DFT results

| Formula | Space group | Functional | Remark | Result |
|---|---|---|---|---|
| BrCl3Li4 | Pm-3m | DFT (LDA) | - | mean electronic relative permittivity 3.176; long-wavelength refractive index (mean over directions) 1.782; birefringence (extraordinary less ordinary index) 0.000 |
| InLiNa4O4 | C2 | GAM | doubtful | mean electronic relative permittivity 3.466; long-wavelength refractive index (mean over directions) 1.862 |